At the PBE-D3(BJ) level, SiO2 with ATO topology at 306 K and 4 bar shows an energy above the quartz form of 8.5 kJ/mol per T.

At the PBE-D3(BJ) level, ATO-type AlPO4 at 345 K and 8 bar shows an energy above the quartz form of 8.06 kJ/mol per T.